Simulation summary

1T-vanadium(IV) selenide, under uniaxial strain of +1% in the [0001] direction by r2SCAN+rVV10 -> DOS within ~0.2 eV of E_F 0.519 states/eV per atom, mean Fermi speed 1.801 10⁵ m/s, spin polarization around the Fermi energy 83.85 %, largest atomic spin magnetic moment 1.317 μ_B